Computed values

LaMg3Ag4 (space group R-3m) was studied in r2SCAN, where its interband ε_2 at 3 eV equals 7.1 and its interband ε_2 at 5 eV equals 4.3. In2NiSn4Y2 (space group Cmmm) was studied in r2SCAN, where its interband ε_2 at 0.5 eV equals 66, its interband ε_2 at 0.75 eV equals 43, its interband ε_2 at 1 eV equals 30, its interband ε_2 at 1.25 eV equals 30, its interband ε_2 at 1.5 eV equals 23 and its interband ε_2 at 2 eV equals 20.